According to DFT-PBEsol, SiZr3O8 [R-3m] has a formation energy per atom of -3.0 eV atom⁻¹.
At the rev-vdW-DF2 level, RbPb2AsBr2 [P-6m2, No. 187] shows a formation energy per atom of -1.0 eV atom⁻¹.
According to DFT-PBEsol, CdSmPd [P-62m, No. 189] has a formation energy per atom of -0.6 eV atom⁻¹.
At the PW91 level, In8As5Sb3 [Pmm2, No. 25] (Pmm2 site ordering, fraction of unlike pairs = 54%) (remark: doubtful: it includes the strain energy of another functional's geometry) shows a formation energy per atom of -0.2 eV atom⁻¹.